Calculated properties

| formula | space group | system | method | remark | result |
|---|---|---|---|---|---|
| zinc-blende CdS | - | Se-on-S substitution (Se_S) | DD-RSH-CAM | - | distance from the Se atom to its nearest neighbour, S (charge +2) 2.25 Å; displacement of the Se atom from the lattice site (charge +2) 0.93 Å |
| V_O with 2 Y on 2 neighbouring Hf sites near the m-HfO2(001)/a-SiO2 interface | - | within monoclinic HfO2, 0.2 Å away from interface no. 1 | HSE06 | one site in one model; the defect moves or rebonds away from this site; a hybrid's energy for a metal is a doubtful reference; not checked against measurements | passivation reaction energy (negative if exothermic) exchanging atoms with hcp Y and hcp Hf (Fermi level at mid-gap of monoclinic HfO2) 0.89 eV |
| bromine-passivated silicon (001) surface with 2×1 periodicity | - | neutral S atom on Si's site, cell cross-section 2.36 nm² parallel to the surface | HSE06-D3(BJ)//r²SCAN+rVV10 | r2SCAN+rVV10 missed its lab check; includes a rearrangement of the surface | segregation energy from the ninth atomic layer to the third atomic layer (under a dimer row) (negative if favourable) -0.42 eV |
| single Mo adatom on Cu(111) with Co in a quarter of its top layer | - | - | transition-state theory on PBEsol | not checked against measurements; functionals disagree on its spin; the added element's arrangement is assumed; the prefactor is assumed, and may be tenfold off | rate per path of exchange with a surface atom (25 °C) 7.2e-08 s⁻¹; rate per path of exchange with a surface atom (100 °C) 0.00065 s⁻¹; rate per path of exchange with a surface atom (250 °C) 21 s⁻¹; rate per path of exchange with a surface atom (400 °C) 6600 s⁻¹ |
| a-InGaZnO (In:Ga:Zn = 2:1:2) | - | O atom (of a hydroxyl; neighbours Zn at 2.13 Å (which has 5 O), In at 2.21 Å (6 O), Zn at 2.21 Å (5 O); H at 0.965 Å; 0.96 Å from the defect) at interstitial H (charge -1; as a hydroxyl; nearest metals In at 2.7 Å, Zn at 2.7 Å, Zn at 2.7 Å, Ga at 2.9 Å and Zn at 3.0 Å) | r2SCAN | not checked against measurements; a learned potential made the glass; metals trap two of the electrons, and in HSE06 such forms are almost never as stable as charge +1; includes a lasting rearrangement of the glass; without the cell's charged background, about 0.2 eV higher per unit of positive charge; with the core hole its sign may differ | initial-state O 1s binding-energy shift (relative to its element's mean in the defect-free film) 0.33 eV; initial-state O 1s binding-energy shift (relative to the same atom without the defect) 0.80 eV |
| a free-standing (101) film of 6 cation layers cut from anatase (I41/amd) TiO2 | - | 2×1 cell, bare, doped with 1 N for O and 1 F for O per 39 Å² cell, dopants in the outermost cation layer | r²SCAN+rVV10 | this method missed its lab check | segregation energy from the film's middle (negative if favorable) -0.404 eV per N |
| Ru(butadiene)(ethylbenzene)/H2O thermal ALD process for Ru on Ru(10-11) | - | doses: 10 Pa for 2 s then 100 Pa for 10 s, with 5 s purges, PhEt: ethylbenzene | a mean-field microkinetic model on RPBE//rev-vdW-DF2 (worse than guessing on published processes) | this model missed its lab check; the precursor already loosens a ligand as it lands; the model has no sink for the precursor's carbon, so any that stays limits growth; no growth of Ru, with solid C favoured; that may be false, as this functional puts deposition too far uphill | net Ru growth per cycle (100 °C) 0.00 atoms/nm²; net Ru growth per cycle (200 °C) 0.00 atoms/nm² |
| monoclinic HfO2 | - | Si-on-Hf substitution neighboring a La-on-Hf substitution (Si_Hf–La_Hf), ground-state structure at each charge state q | HSE06 | not checked against measurements | relaxation volume (charge -1, Fermi level at the valence band top) 12.1 Å³; relaxation volume (charge -1, Fermi level at the conduction band bottom) 12.0 Å³; slope of the formation energy with tensile biaxial strain in the (001) plane (charge -1, Fermi level at the valence band top) -173 meV/%; slope of the formation energy with tensile strain under uniaxial stress along [100] (charge -1, Fermi level at the valence band top) -165 meV/% |
| w-AlN | - | Ta-on-Al substitution (Ta_Al), charge -1, spin 3/2, about Cs symmetry, nucleus: N with 4 Al at 1.85 to 1.91 Å, 3.53 Å from the atom with the most spin | HSE06 | sensitive to the k-mesh | principal ¹⁴N hyperfine value (smallest in size) 11.2 MHz; principal ¹⁴N hyperfine value (middle in size) 11.2 MHz; principal ¹⁴N hyperfine value (largest in size) 13.9 MHz; core-polarization part of the isotropic ¹⁴N hyperfine coupling -0.62 MHz |
| α-Ga2O3 (R-3c) with Sn at 6.25% of the Ga positions and a dopant density of 2.6 × 10²¹ /cm³ | - | neutral dopants on a regular lattice, r2SCAN cell of the dopant-free crystal, SOC off | HSE06 on r²SCAN geometries | this method missed its lab check | Fermi level above the valence band edge 6.052 eV; optical effective mass of the electrons 0.504 m_e; unscreened plasma energy 2.66 eV |
| tetragonal SrTiO3 | I4/mcm | Ir on Ti's site, charge +2, spin 3/2, about C1 symmetry, nucleus: Ir with 6 O at 1.89 to 1.92 Å, part of the defect and with the most spin | DD-PBE0 on HSE06 geometries | some of the distortion may be the host's own | net spin on the atom (in its Voronoi cell) 1.554 electrons |
| otherwise adsorbate-free GaAs(110) surface | - | reaction Cl* + H* → HCl(g) (recombinative desorption) at two bonded surface atoms (Ga-Cl and As-H), cell cross-section 1.35 nm² parallel to the surface | ωB97M-V//r²SCAN+rVV10 | not checked against measurements | reaction energy (to the separated products) 1.32 eV; reaction energy (to the adsorbed products, before desorption) 0.98 eV; desorption energy of the gaseous product 0.35 eV |
| C on Si's site near the interface of SiO2 on Si0.75Ge0.25(001) strained to Si | - | at a depth of 1.1 Å in amorphous SiO2 from interface 1, 4-fold coordinated by O | HSE06 | one site in one model; shallow levels aren't counted | stable charge across the gap of Si0.75Ge0.25 0.00 e |
| La2O3(0001) (hexagonal phase, clean surface) | - | C atom (bonded to H, 2 C and Hf; one of 5 alike) of intact adsorbed HfCp(NMe2)3, surface coverage 0.83 nm⁻² | HSE06 ΔSCF on r²SCAN+rVV10 geometries | its lab check passed, but had no case like this; a little less sure, as it converged slowly | core-level C 1s binding energy (from the vacuum level of the adsorbate-free surface, calibrated to one measured line) 289.07 eV |
| aqueous cleavage of the Si-O bond of Si(OH)3-OGe(OH)3 (a cluster model of SiGe's oxide) by two HF | - | 3 additional explicit water molecules, 1 M preassociated etchant, associative pathway | r²SCAN-D4/SMD//B3LYP-D4 | this method missed its lab check; a lower path may exist | Gibbs energy barrier at 25 °C (largest rise from the reactants or any minimum reached first) 43.7 kJ/mol; log10 of the Eyring rate per bond in s⁻¹ (25 °C, 1 mol/L of preassociated etchant) 5.1 |
| second transition state in the aqueous cleavage of the Si-O bond of Si(NH2)2(OH)-OSiH3 (a cluster model of silicon oxynitride) by H3PO4 with H3O⁺ | - | 3 further explicit waters, etchant at 1 mol/L, its parts already together, associative path; at this point: H transfer | ωB97M-V/SMD//B3LYP-D4 | - | Si-O Wiberg bond order (bond to the leaving group) 0.70; intrinsic atomic orbital charge on the central Si 1.82 e; intrinsic atomic orbital charge on the leaving O -1.01 e |